* 4H-SiC (P63mc), Al on Si's site next to interstitial F, on the hexagonal site of Si, net spin 1 μB at charge -1 and 0 μB at charge -2: HISS (remark: one charge is never the lowest (negative U); the pair isn't bound at some charges; such values missed their lab check) vertical emission energy for radiative capture of an electron by the defect in charge state -1 0.92 eV, vertical photoionization energy for electron emission from charge state -2 3.10 eV, vertical emission energy for recombination of a valence band hole with the defect in charge state -2 0.58 eV, vertical optical transition energy for hole ionization at q = -1 2.76 eV
* diamond cubic Si (Fd-3m), Al on Si's site next to interstitial C, net spin 0 μB at charge +1 and 1 μB at charge 0, in a metastable form at charge 0: DFT-r2SCAN (remark: it has rearranged away from the named sites; the same atoms are lower as another defect; such energies were too low in their lab check) vertical emission energy for radiative capture of an electron by the defect in charge state +1 0.45 eV, vertical photoionization energy for electron emission from charge state 0 0.54 eV, vertical emission energy for recombination of a valence band hole with the defect in charge state 0 0.24 eV, vertical optical transition energy for hole ionization at q = +1 0.32 eV
* baddeleyite-type HfO₂, Si incorporated on the Hf sublattice paired with C incorporated on the O sublattice, on O bonded to 4 Hf at 2.20 Å on average, magnetization 0 μB per cell at charge +2 and 1 μB per cell at charge +1, not the lowest-energy form at charge +2: HISS (remark: it has rearranged away from the named sites; one charge is never the lowest (negative U); the host also self-traps holes; such values missed their lab check) vertical emission energy for recombination of a valence band hole with the defect in charge state +1 1.54 eV, vertical optical transition energy for hole ionization at q = +2 4.24 eV
* rutile GeO₂, W incorporated on the Ge sublattice, total magnetic moment 0 μB for q = +2 and 1 μB for q = +1: HISS (remark: such values missed their lab check) vertical emission energy for radiative capture of an electron by the defect in charge state +2 2.12 eV, vertical photoionization energy for electron emission from charge state +1 4.05 eV, vertical emission energy for recombination of a valence band hole with the defect in charge state +1 0.99 eV, vertical optical transition energy for hole ionization at q = +2 2.92 eV
* alpha-GaN, vacant Ga site paired with S incorporated on the N sublattice, total magnetic moment 1 μB for q = -1 and 0 μB for q = -2: HISS (remark: such values missed their lab check) vertical emission energy for radiative capture of an electron by the defect in charge state -1 1.00 eV, vertical photoionization energy for electron emission from charge state -2 2.41 eV, vertical emission energy for recombination of a valence band hole with the defect in charge state -2 1.65 eV, vertical optical transition energy for hole ionization at q = -1 3.06 eV
* ordered Hf₀.₅Zr₀.₅O₂ (Pc), vacant O site paired with a vacant O site, O sites coordinated by 2 Hf + 2 Zr (mean bond 2.19 Å) and by 2 Hf + 2 Zr (mean bond 2.19 Å), magnetic moment 1 μB for q = +1 and 0 μB for q = 0, q = +1 in its metastable geometry: DFT-r2SCAN (remark: the host also self-traps holes; such energies were too low in their lab check) vertical emission energy for recombination of a valence band hole with the defect in charge state 0 2.40 eV, vertical optical transition energy for hole ionization at q = +1 3.85 eV
* alpha-Al2O3 (R-3c), C on O's site next to a vacancy of O, net spin 1 μB at charge +3 and 0 μB at charge +2: HISS (remark: it has rearranged away from the named sites; one charge is never the lowest (negative U); such values missed their lab check) vertical emission energy for radiative capture of an electron by the defect in charge state +3 4.89 eV, vertical photoionization energy for electron emission from charge state +2 8.24 eV, vertical emission energy for recombination of a valence band hole with the defect in charge state +2 1.21 eV, vertical optical transition energy for hole ionization at q = +3 4.55 eV
* monoclinic Ga₂O₃, Pb incorporated on the Ga sublattice, Ga sublattice position coordinated by 6 O atoms, mean separation 2.00 Å, total spin magnetization 1 μB (charge state 0), 0 μB (charge state -1): DFT-r2SCAN (remark: one charge is never the lowest (negative U); the host also self-traps holes; such energies were too low in their lab check) vertical emission energy for recombination of a valence band hole with the defect in charge state -1 1.55 eV
* bixbyite In₂O₃ (Ia3̄), vacant In site paired with Sn incorporated on the In sublattice, 6-fold O-coordinated In site (mean distance 2.18 Å) and 6-fold O-coordinated In site (mean distance 2.19 Å), total magnetic moment 2 μB for q = +2 and 1 μB for q = +1: DFT-r2SCAN (remark: one charge would lose its carrier to a band; such energies were too low in their lab check) vertical emission energy for radiative capture of an electron by the defect in charge state +2 1.11 eV
* cubic diamond (C), O at a substitutional site paired with Be at a substitutional site, total magnetic moment 1 μB for q = -1 and 0 μB for q = -2: HISS (remark: such values missed their lab check) vertical emission energy for radiative capture of an electron by the defect in charge state -1 0.67 eV, vertical photoionization energy for electron emission from charge state -2 1.22 eV, vertical emission energy for recombination of a valence band hole with the defect in charge state -2 4.80 eV, vertical optical transition energy for hole ionization at q = -1 5.35 eV
* alpha-quartz SiO₂ (P3₂21), H at an interstitial site paired with Zr incorporated on the Si sublattice, total magnetic moment 0 μB for q = +1 and 1 μB for q = 0: DD-r2SCAN (remark: one charge is never the lowest (negative U); such values missed their lab check) vertical emission energy for radiative capture of an electron by the defect in charge state +1 1.87 eV, vertical photoionization energy for electron emission from charge state 0 4.72 eV, vertical emission energy for recombination of a valence band hole with the defect in charge state 0 5.86 eV, vertical optical transition energy for hole ionization at q = +1 8.71 eV
* β-Si3N4 (P63/m), Hf on Si's site next to a vacancy of N, on the N site with 3 Si neighbours at a mean 1.74 Å, net spin 0 μB at charge -1 and 1 μB at charge -2, in a metastable form at charge -1: DFT-HSE06 (remark: such energies were too low in their lab check) vertical emission energy for radiative capture of an electron by the defect in charge state -1 0.55 eV, vertical photoionization energy for electron emission from charge state -2 1.86 eV, vertical emission energy for recombination of a valence band hole with the defect in charge state -2 3.90 eV, vertical optical transition energy for hole ionization at q = -1 5.22 eV